Calculated properties

## Ca2Cu3SbO6 (R-3c), (11-26) surface
DFT-r2SCAN results
surface energy σ: 1.1 J/m2

## Tl2Se5 (C2/m), (100) surface
DFT-r2SCAN results
surface energy σ: 0.1 J/m2

## Li2SrBi2 (P4/nmm), (001) surface
DFT-r2SCAN results
surface energy σ: 0.4 J/m2

## (211) ScNi surface (Pm-3m, cubic), without spin polarization
DFT-PBEsol results
surface energy σ: 1.6 J/m2

## (01-2) Hg8Bi surface (P-1, triclinic)
r²SCAN+rVV10 results
remark: perhaps lowered by a distortion
surface energy σ: 0.5 J/m2

## (001) KLiP2O6 surface (C2/c, monoclinic)
DFT-r2SCAN results
surface energy σ: 0.4 J/m2

## Rb2Au4Cd5 (Fmmm), (131) surface
DFT-r2SCAN results
surface energy σ: 0.5 J/m2

## (10-11) CaIr2O6 surface (P-31m, trigonal)
DFT-r2SCAN results
surface energy σ: 1.1 J/m2